First-principles data

With AFQMC, we obtain for LiGaSe2 (P-4m2) an atomisation energy per atom of 3.498 eV atom⁻¹.

Calculations on SbPS (P1) with AFQMC yield an atomisation energy per atom of 3.164 eV atom⁻¹.

With AFQMC, we obtain for AlN an atomisation energy per atom of 5.857 eV atom⁻¹. Experiment gives AlN (P63mc) a cohesive energy of 266 kcal/mol (atomization energy per formula unit).